When nickel incorporated on the manganese sublattice in MnB [I4$_1$/amd] (1 in 16) is calculated with r²SCAN+rVV10, the electronic density of states near the Fermi level (within about 0.4 eV) is 0.342 states/eV per atom, the spin polarisation of the electronic states near the Fermi level is -9.62 %, the total spin magnetic moment of the cell is 32.69 μB and the largest single-site spin moment (m$_{max}$) is 2.384 μB.

When a neutral vacancy on the platinum sublattice in CaPt$_3$Al$_2$ [P6/mmm] (36-atom cell) is calculated with GGA-PBEsol, the electronic density of states near the Fermi level (within about 0.4 eV) is 0.317 states/eV per atom.

When RhCu$_8$ [I4/mmm] is calculated with LDA, the electronic density of states near the Fermi level (within about 0.4 eV) is 0.462 states/eV per atom.

When neutral interstitial niobium in NiNb$_2$S$_6$ [C2/m] (27-atom cell) is calculated with rVV10, the electronic density of states near the Fermi level (within about 0.4 eV) is 0.340 states/eV per atom.

We ran optB86b-vdW on cadmium incorporated on the palladium sublattice in SrPdGe$_3$ [I4mm] (1 in 5) and found that its electronic density of states near the Fermi level (within about 0.4 eV) is 0.317 states/eV per atom.

We ran GGA-PBEsol on CaW2B6 [Immm] and found that its electronic density of states near the Fermi level (within about 0.4 eV) is 0.281 states/eV per atom.

We ran HSEsol on Pt$_6$AgSn [P4/mmm] and found that its electronic density of states near the Fermi level (within about 0.4 eV) is 0.668 states/eV per atom.

When Sn substituting for Al (next to 8 Al and 4 Ta) in Ta4Al5 [I4/mmm] (1 in 15) is calculated with r²SCAN, the electronic density of states near the Fermi level (within about 0.4 eV) is 0.410 states/eV per atom.

We ran HSE on La$_2$PdCu$_3$As$_4$ [P$\bar{4}$m2] and found that its electronic density of states near the Fermi level (within about 0.4 eV) is 0.182 states/eV per atom.

We ran r²SCAN on neutral interstitial tellurium in Y$_5$Ni$_2$Te [Fmmm] (32-atom cell) and found that its electronic density of states near the Fermi level (within about 0.4 eV) is 0.814 states/eV per atom.

We ran r²SCAN on a neutral platinum antisite on the indium site in SrPt$_2$ZnIn [I$\bar{4}$m2] (25-atom cell) and found that its electronic density of states near the Fermi level (within about 0.4 eV) is 0.407 states/eV per atom.

When arsenic incorporated on the germanium sublattice in Mg$_3$PdAl$_3$Ge$_2$ [P$\bar{6}$2m] (16.7% As) is calculated with LDA, the electronic density of states near the Fermi level (within about 0.4 eV) is 0.217 states/eV per atom.

When a neutral vacancy on the indium sublattice in Ti$_4$InGeC$_2$ [P$\bar{6}$m2] (32-atom cell) is calculated with HISS, the electronic density of states near the Fermi level (within about 0.4 eV) is 0.362 states/eV per atom.

When TiRh$_2$Si [I4/mmm] is calculated with HSE12s, the electronic density of states near the Fermi level (within about 0.4 eV) is 0.161 states/eV per atom.

We ran OFR2 on gallium incorporated on the aluminum sublattice (next to 11 Al and 1 Ni) in NiAl$_8$ [I4/mmm] (1 in 24) and found that its electronic density of states near the Fermi level (within about 0.4 eV) is 0.415 states/eV per atom.

When Co$_3$Si [P6$_3$/mmc] is calculated with LDA, the electronic density of states near the Fermi level (within about 0.4 eV) is 1.387 states/eV per atom.

We ran GGA-PBEsol on gallium incorporated on the aluminum sublattice (11-fold site) in MgPtAl$_5$ [P4/mmm] (1 in 20) and found that its electronic density of states near the Fermi level (within about 0.4 eV) is 0.339 states/eV per atom.

We ran AM05 on Ta3Si2 [P4/mbm] and found that its electronic density of states near the Fermi level (within about 0.4 eV) is 0.538 states/eV per atom.

When Ba2AgZn4Ge3 [P-4m2] is calculated with MS-PBEl, the electronic density of states near the Fermi level (within about 0.4 eV) is 0.346 states/eV per atom.

When cadmium incorporated on the gallium sublattice in Ta$_5$GaSi$_2$ [Fmmm] (1 in 4) is calculated with GGA-PBEsol, the electronic density of states near the Fermi level (within about 0.4 eV) is 0.321 states/eV per atom.

When HfTiInAl [P4mm] is calculated with HSE, the electronic density of states near the Fermi level (within about 0.4 eV) is 0.536 states/eV per atom.

We ran SG4 on lead incorporated on the zirconium sublattice (14-fold site) in Zr$_3$AlN [Cmcm] (8.33% Pb) and found that its electronic density of states near the Fermi level (within about 0.4 eV) is 0.567 states/eV per atom.

We ran r²SCAN+rVV10 on nickel incorporated on the ruthenium sublattice (next to 1 Ag, 7 Al, 2 Co and 4 Ru) in Ru$_3$CoAgAl$_5$ [Cm] (1 in 9) and found that its electronic density of states near the Fermi level (within about 0.4 eV) is 0.408 states/eV per atom, its spin polarisation of the electronic states near the Fermi level is -18.88 %, its total spin magnetic moment of the cell is 7.499 μB and its largest single-site spin moment (m$_{max}$) is 2.040 μB.

When a neutral In-on-Bi antisite in CuIn2Bi2 [C2/c] (30-atom cell) is calculated with HSE, the electronic density of states near the Fermi level (within about 0.4 eV) is 0.358 states/eV per atom.